When orthorhombic AuCeRbSe3 [Cmcm] is calculated with r²SCAN+rVV10, the enthalpy of formation is -1.4 eV atom⁻¹. We ran r2SCAN on orthorhombic CoV2B5 [Cmcm] and found that its enthalpy of formation is -0.7 eV atom⁻¹. We ran r2SCAN on rhombohedral AlGe2TaO6 [R3] and found that its enthalpy of formation is -2.3 eV atom⁻¹. When monoclinic Fe3NaCs2O6 [C2] is calculated with r2SCAN, the enthalpy of formation is -1.8 eV atom⁻¹. We ran r²SCAN+rVV10 on hexagonal Pa2KCsSe6 [P-6m2] and found that its enthalpy of formation is -1.5 eV atom⁻¹. When NaLiThN2 [P-3m1] is calculated with HSE06+D3, the enthalpy of formation is -1.0 eV atom⁻¹. When orthorhombic Ta4LuB5 [Imma] is calculated with PBE, the enthalpy of formation is -0.7 eV atom⁻¹. When tetragonal HfONH [I4/m] is calculated with r²SCAN+D4, the enthalpy of formation is -2.1 eV atom⁻¹.